Calculated properties

## YMgScSe4 (Imma, orthorhombic)
r2SCAN+rVV10 results
rms displacement at 298 K (Y, a): 0.111 Å
rms displacement at 298 K (Y, b): 0.099 Å
rms displacement at 298 K (Y, c): 0.107 Å
rms displacement at 298 K (Mg, a): 0.108 Å
rms displacement at 298 K (Mg, b): 0.112 Å
rms displacement at 298 K (Mg, c): 0.109 Å

## Hf7ZrO16 (P-1)
r2SCAN meta-GGA results
rms displacement at 298 K (Hf, a): 0.051 Å
rms displacement at 298 K (Hf, b): 0.051 Å
rms displacement at 298 K (Hf, c): 0.052 Å
rms displacement at 298 K (Zr, a): 0.053 Å
rms displacement at 298 K (Zr, b): 0.052 Å
rms displacement at 298 K (Zr, c): 0.053 Å

## SrMgVF6 (P-31c, trigonal)
r2SCAN+U results
rms displacement at 298 K (F, c): 0.131 Å
rms displacement at 298 K (F, perpendicular to c): 0.118 Å

## Nb2RuB2 (P4/mnc, tetragonal)
r2SCAN meta-GGA results
rms displacement at 298 K (Nb, c): 0.054 Å
rms displacement at 298 K (Nb, perpendicular to c): 0.051 Å
rms displacement at 298 K (Ru, c): 0.058 Å
rms displacement at 298 K (Ru, perpendicular to c): 0.051 Å
rms displacement at 298 K (B, c): 0.065 Å
rms displacement at 298 K (B, perpendicular to c): 0.066 Å

## β-lithium sulfate (P21/c, monoclinic)
r2SCAN meta-GGA results
rms displacement at 298 K (O, a): 0.121 Å
rms displacement at 298 K (O, b): 0.122 Å
rms displacement at 298 K (O, c): 0.124 Å

## yttrium borate (YBO3) (P-1, triclinic)
r2SCAN meta-GGA results
rms displacement at 298 K (Y, a): 0.066 Å
rms displacement at 298 K (Y, b): 0.063 Å
rms displacement at 298 K (Y, c): 0.065 Å
rms displacement at 298 K (B, a): 0.070 Å
rms displacement at 298 K (B, b): 0.070 Å
rms displacement at 298 K (B, c): 0.070 Å

## Y2ScIn3Se6 (C2/m, monoclinic)
r2SCAN+rVV10 results
rms displacement at 298 K (In, a): 0.163 Å
rms displacement at 298 K (In, b): 0.163 Å
rms displacement at 298 K (In, c): 0.223 Å
rms displacement at 298 K (Se, a): 0.101 Å
rms displacement at 298 K (Se, b): 0.102 Å
rms displacement at 298 K (Se, c): 0.112 Å

## CoPdP (P4/nmm)
r2SCAN meta-GGA results
rms displacement at 298 K (Co, c): 0.071 Å
rms displacement at 298 K (Co, perpendicular to c): 0.060 Å
rms displacement at 298 K (Pd, c): 0.070 Å
rms displacement at 298 K (Pd, perpendicular to c): 0.099 Å
rms displacement at 298 K (P, c): 0.061 Å
rms displacement at 298 K (P, perpendicular to c): 0.070 Å

## VSiO3 (C2/c, monoclinic)
r2SCAN+U results
rms displacement at 298 K (V, a): 0.064 Å
rms displacement at 298 K (V, b): 0.062 Å
rms displacement at 298 K (V, c): 0.065 Å
rms displacement at 298 K (Si, a): 0.057 Å
rms displacement at 298 K (Si, b): 0.060 Å
rms displacement at 298 K (Si, c): 0.057 Å

## Lu2ZnO4 (C2/m)
r2SCAN meta-GGA results
rms displacement at 298 K (Lu, a): 0.068 Å
rms displacement at 298 K (Lu, b): 0.062 Å
rms displacement at 298 K (Lu, c): 0.067 Å
rms displacement at 298 K (Zn, a): 0.076 Å
rms displacement at 298 K (Zn, b): 0.120 Å
rms displacement at 298 K (Zn, c): 0.075 Å

## Ca2TeO5 (C2/c, monoclinic)
r2SCAN meta-GGA results
rms displacement at 298 K (Ca, a): 0.080 Å
rms displacement at 298 K (Ca, b): 0.078 Å
rms displacement at 298 K (Ca, c): 0.080 Å
rms displacement at 298 K (Te, a): 0.057 Å
rms displacement at 298 K (Te, b): 0.055 Å
rms displacement at 298 K (Te, c): 0.052 Å

## KCuSe (P63/mmc, hexagonal)
r2SCAN meta-GGA results
rms displacement at 298 K (K, c): 0.124 Å
rms displacement at 298 K (K, perpendicular to c): 0.133 Å
rms displacement at 298 K (Cu, c): 0.122 Å
rms displacement at 298 K (Cu, perpendicular to c): 0.111 Å
rms displacement at 298 K (Se, c): 0.137 Å
rms displacement at 298 K (Se, perpendicular to c): 0.093 Å

## Cs2KRh(CN)6 (P21/c)
r2SCAN meta-GGA results
rms displacement at 298 K (N, a): 0.228 Å
rms displacement at 298 K (N, b): 0.220 Å
rms displacement at 298 K (N, c): 0.245 Å

## lithium uranate (Li2UO4) (Pnma, orthorhombic)
r2SCAN meta-GGA results
rms displacement at 298 K (Li, a): 0.140 Å
rms displacement at 298 K (Li, b): 0.158 Å
rms displacement at 298 K (Li, c): 0.143 Å
rms displacement at 298 K (U, a): 0.067 Å
rms displacement at 298 K (U, b): 0.062 Å
rms displacement at 298 K (U, c): 0.065 Å

## hexagonal Tb(OH)3 (P63/m)
r2SCAN meta-GGA results
rms displacement at 298 K (Tb, c): 0.065 Å
rms displacement at 298 K (Tb, perpendicular to c): 0.079 Å
rms displacement at 298 K (O, c): 0.098 Å
rms displacement at 298 K (O, perpendicular to c): 0.093 Å
rms displacement at 298 K (H, c): 0.239 Å
rms displacement at 298 K (H, perpendicular to c): 0.155 Å

## hexagonal FeInO3 (P63/mmc)
r2SCAN+U results
rms displacement at 298 K (Fe, c): 0.064 Å
rms displacement at 298 K (Fe, perpendicular to c): 0.064 Å
rms displacement at 298 K (In, c): 0.081 Å
rms displacement at 298 K (In, perpendicular to c): 0.059 Å
rms displacement at 298 K (O, c): 0.075 Å
rms displacement at 298 K (O, perpendicular to c): 0.074 Å

## MnPtPaO6 (C2/c, monoclinic)
r2SCAN meta-GGA results
rms displacement at 298 K (Mn, a): 0.064 Å
rms displacement at 298 K (Mn, b): 0.076 Å
rms displacement at 298 K (Mn, c): 0.069 Å
rms displacement at 298 K (Pt, a): 0.053 Å
rms displacement at 298 K (Pt, b): 0.057 Å
rms displacement at 298 K (Pt, c): 0.062 Å

## Sr3ZnCoO6 (C2/c, monoclinic)
r2SCAN+U results
rms displacement at 298 K (Sr, a): 0.075 Å
rms displacement at 298 K (Sr, b): 0.073 Å
rms displacement at 298 K (Sr, c): 0.075 Å
rms displacement at 298 K (Zn, a): 0.073 Å
rms displacement at 298 K (Zn, b): 0.092 Å
rms displacement at 298 K (Zn, c): 0.088 Å

## scheelite-type potassium periodate
r2SCAN meta-GGA results
rms displacement at 298 K (K, c): 0.135 Å
rms displacement at 298 K (K, perpendicular to c): 0.141 Å
rms displacement at 298 K (I, c): 0.120 Å
rms displacement at 298 K (I, perpendicular to c): 0.114 Å
rms displacement at 298 K (O, c): 0.147 Å
rms displacement at 298 K (O, perpendicular to c): 0.146 Å

## CrMoO3 (R-3)
r2SCAN+U results
rms displacement at 298 K (Cr, c): 0.055 Å
rms displacement at 298 K (Cr, perpendicular to c): 0.054 Å
rms displacement at 298 K (Mo, c): 0.052 Å
rms displacement at 298 K (Mo, perpendicular to c): 0.055 Å
rms displacement at 298 K (O, c): 0.068 Å
rms displacement at 298 K (O, perpendicular to c): 0.065 Å

## La3Si2O8F (C2/c, monoclinic)
r2SCAN meta-GGA results
rms displacement at 298 K (La, a): 0.082 Å
rms displacement at 298 K (La, b): 0.072 Å
rms displacement at 298 K (La, c): 0.073 Å
rms displacement at 298 K (Si, a): 0.076 Å
rms displacement at 298 K (Si, b): 0.069 Å
rms displacement at 298 K (Si, c): 0.065 Å

## BaHf4(PO4)6 (R-3, rhombohedral)
r2SCAN meta-GGA results
rms displacement at 298 K (O, c): 0.109 Å
rms displacement at 298 K (O, perpendicular to c): 0.110 Å

## inverse weberite MnFeF5·2H2O
r2SCAN+U results
rms displacement at 298 K (O, a): 0.134 Å
rms displacement at 298 K (O, b): 0.224 Å
rms displacement at 298 K (O, c): 0.122 Å
rms displacement at 298 K (H, a): 0.170 Å
rms displacement at 298 K (H, b): 0.237 Å
rms displacement at 298 K (H, c): 0.179 Å

## Ca5SnSe6 (C2/m, monoclinic)
r2SCAN+rVV10 results
rms displacement at 298 K (Ca, a): 0.100 Å
rms displacement at 298 K (Ca, b): 0.100 Å
rms displacement at 298 K (Ca, c): 0.100 Å
rms displacement at 298 K (Sn, a): 0.109 Å
rms displacement at 298 K (Sn, b): 0.110 Å
rms displacement at 298 K (Sn, c): 0.109 Å